DFT (r2SCAN) run on As1 Cd1 Cl1 Mg1 (P3m1), (11-20) surface, 8.8 Å film finished: mean distance to the nearest neighbour = 2.517 Å, distance between the film's outermost nuclei = 7.543 Å, shortest distance between two atoms = 2.462 Å
vdW-DF2 run on HfSTe (P-6m2), Se substituting for S, 1 in 8 finished: density of states within about 0.4 eV of the Fermi level = 0.536 states/eV per atom
rev-vdW-DF2 run on Ge2 Ni1 Pt1 (Pmn2_1), (100) surface, 3.6 Å film finished: work function = 5.05 eV
DFT (LDA) run on Pd2Ni5 (C2/m), (100) surface, 4.2 Å film finished: net magnetic moment = 0.59 μB per atom
DFT-PBE run on hexagonal NbB2, neutral V_Nb center, 24-atom cell, Nb-rich (remark: doubtful: it includes the strain energy of another functional's geometry) finished: formation energy = 1.84 eV
DFT-PBEsol run on ordered Si0.5Ge0.5 (R-3m), (11-20) surface, 7.9 Å film, hydrogen-capped finished: ionization potential = 4.56 eV
PET-OMAD-S (machine-learned potential) run on As1 Cd1 P1 Sn1 (I2_12_12_1) finished: formation energy = -0.08 eV per atom
DFT (r2SCAN) run on ordered Sn0.25Si0.75 (R3m), (11-20) surface, 8.1 Å film, hydrogen-capped finished: electron affinity = 3.43 eV